Formula; Space group; Method; Result
Cs2YNpO6; R-3m; DFT-r2SCAN; "electron occupation of the 5p subshell per cesium atom 5.9; VBM-referenced center of mass of the occupied Cs 5p partial DOS -6.81 eV; electron occupation of the 4d subshell per yttrium atom 1.2; VBM-referenced center of mass of the occupied Y 4d partial DOS -2.70 eV; electron occupation of the 6d subshell per neptunium atom 1.7; VBM-referenced center of mass of the occupied Np 6d partial DOS -3.32 eV"
La5ScAg6; Immm; DFT-r2SCAN; "electron occupation of the 4d subshell per silver atom 9.7; centre of gravity of the occupied Ag 4d states with respect to the Fermi energy -5.11 eV"
Ac₂AuIrO₈; No. 2; DFT-r2SCAN; "electron occupation of the 5d subshell per gold atom 8.7; VBM-referenced center of mass of the occupied Au 5d partial DOS -4.31 eV; electron occupation of the 6d subshell per actinium atom 1.0; VBM-referenced center of mass of the occupied Ac 6d partial DOS -3.34 eV; electron occupation of the 5f subshell per actinium atom 0.4; VBM-referenced center of mass of the occupied Ac 5f partial DOS -2.82 eV"
C₁₃H₉IN₂O₂; No. 2; r²SCAN+rVV10; "electron occupation of the 2p subshell per carbon atom 2.8; VBM-referenced center of mass of the occupied C 2p partial DOS -4.77 eV; electron occupation of the 1s subshell per hydrogen atom 0.7; VBM-referenced center of mass of the occupied H 1s partial DOS -5.80 eV; electron occupation of the 2p subshell per oxygen atom 4.4; VBM-referenced center of mass of the occupied O 2p partial DOS -3.84 eV"
CuFeSe₄; No. 14; DFT-r2SCAN; "electron occupation of the 3d subshell per copper atom 9.7; centre of gravity of the occupied Cu 3d states with respect to the Fermi energy -2.42 eV; electron occupation of the 3d subshell per iron atom 6.4; centre of gravity of the occupied Fe 3d states with respect to the Fermi energy -3.22 eV; electron occupation of the 4p subshell per selenium atom 4.4; centre of gravity of the occupied Se 4p states with respect to the Fermi energy -3.87 eV"
Sc4GeSe3; Cmmm; DFT-r2SCAN; "electron occupation of the 3d subshell per scandium atom 1.9; centre of gravity of the occupied Sc 3d states with respect to the Fermi energy -3.13 eV; electron occupation of the 4s subshell per germanium atom 1.4; centre of gravity of the occupied Ge 4s states with respect to the Fermi energy -8.99 eV; electron occupation of the 4p subshell per germanium atom 3.4; centre of gravity of the occupied Ge 4p states with respect to the Fermi energy -2.38 eV"
RhCuZn₆; No. 25; DFT-r2SCAN; "electron occupation of the 4d subshell per rhodium atom 8.9; centre of gravity of the occupied Rh 4d states with respect to the Fermi energy -2.48 eV; electron occupation of the 3d subshell per copper atom 9.8; centre of gravity of the occupied Cu 3d states with respect to the Fermi energy -3.47 eV; electron occupation of the 3d subshell per zinc atom 10; centre of gravity of the occupied Zn 3d states with respect to the Fermi energy -7.74 eV"
Pb₃RuO₇; No. 65; DFT-r2SCAN; "electron occupation of the 2p subshell per oxygen atom 4.8; centre of gravity of the occupied O 2p states with respect to the Fermi energy -3.98 eV"
CaAuGa₄; No. 63; DFT-r2SCAN; "electron occupation of the 5d subshell per gold atom 9.5; centre of gravity of the occupied Au 5d states with respect to the Fermi energy -5.84 eV; electron occupation of the 4s subshell per gallium atom 1.2; centre of gravity of the occupied Ga 4s states with respect to the Fermi energy -6.23 eV; electron occupation of the 4p subshell per gallium atom 2.2; centre of gravity of the occupied Ga 4p states with respect to the Fermi energy -3.61 eV"
PtBi₂Se; No. 166; r²SCAN+rVV10; "electron occupation of the 4p subshell per selenium atom 4.4; centre of gravity of the occupied Se 4p states with respect to the Fermi energy -2.98 eV"
Sc₄GaSbN; No. 63; DFT-r2SCAN; "electron occupation of the 3d subshell per scandium atom 1.8; centre of gravity of the occupied Sc 3d states with respect to the Fermi energy -2.49 eV; electron occupation of the 4s subshell per gallium atom 1.3; centre of gravity of the occupied Ga 4s states with respect to the Fermi energy -6.45 eV; electron occupation of the 4p subshell per gallium atom 2.8; centre of gravity of the occupied Ga 4p states with respect to the Fermi energy -1.68 eV"
SrGaSn; No. 187; DFT-r2SCAN; "electron occupation of the 5p subshell per tin atom 3.2; centre of gravity of the occupied Sn 5p states with respect to the Fermi energy -3.00 eV"